First-principles data

| Compound | Space group | System | Method | Remark | Result |
|---|---|---|---|---|---|
| C | Fd-3m | coherent twin boundary on (111), with 2×10²⁰ free holes per cm³ | r2SCAN | not checked against measurements | fault energy per unit area 122 mJ/m² |
| bare W(110) surface | - | reaction HfCl4 → HfCl3* + Cl* at a full inhibitor layer of 1-hexyne (bound by BuCCH → C6H9* + ½ H2; 5.4 per nm²), 1.48 nm² cell, gas at 10 Pa | transition-state theory on optB88-vdW//r2SCAN+rVV10 | not checked against measurements; from a constrained structure, not a true saddle; the inhibitors move aside, over an unknown barrier; the top may be a constrained point on the way into the layer; with estimated vibrations | Arrhenius activation energy of the surface reaction starting from the adsorbed state at 250 °C 2.21 eV; log k (base 10, k in s⁻¹) for the surface reaction from the adsorbed state at 250 °C -9.2; log10 of the site-normalized forward reaction rate in s⁻¹ at 250 °C, treating the reaction as irreversible -17.3 |
| gaseous Be(OH) | - | name: hydroxoberyllium | binary-encounter-Bethe (BEB) theory on Hartree-Fock orbitals with an ωB97M-V threshold | not checked against measurements | total ionisation cross section σ<sub>ion</sub> for 70 eV electrons 3.82 Å²; total ionisation cross section σ<sub>ion</sub> for 100 eV electrons 3.69 Å²; total ionisation cross section σ<sub>ion</sub> for 200 eV electrons 2.95 Å²; total ionisation cross section σ<sub>ion</sub> for 500 eV electrons 1.76 Å²; total ionisation cross section σ<sub>ion</sub> for 1000 eV electrons 1.08 Å² |
| gaseous Ru(C2H4)⁻ | - | anion of: (ethylene)ruthenium | ωB97M-V//ωB97X-D3(BJ) | spin-contaminated | multiplicity of the electronic ground state 2 |